Calculated properties

With GFN1-xTB (tight binding), we obtain for Ga6AlP3As4 in R3m a bulk modulus B of 62 GPa.

With PET-OMat-S (machine-learned potential), we obtain for Mg3PbS4 in Pm-3m a bulk modulus B of 64 GPa.

Calculations on MnCoPtPd in Pmmm with MACE-MPA-0 (machine-learned potential) yield a bulk modulus B of 176 GPa.

With DFT-PBEsol, we obtain for trigonal CdZn5O6 in P3m1 a bulk modulus B of 135 GPa.

Calculations on sphalerite-type cadmium telluride with DFT-PBEsol yield a bulk modulus B of 41 GPa. When CdTe (F-43m) is measured, the bulk modulus is 42 GPa (cubic ZnS type, mean cation polyhedral modulus, equals crystal's by symmetry).

Calculations on trigonal calcium digermanide (CaGe2) in P-3m1 with DFT-PBEsol yield a bulk modulus B of 54 GPa.

With DFT-PBE, we obtain for trigonal ordered CuIn0.5Al0.5O2 in P-3m1 a bulk modulus B of 138 GPa.

With PET-OMat-S (machine-learned potential), we obtain for orthorhombic NbSi2CGe2 in Imm2 a bulk modulus B of 100 GPa.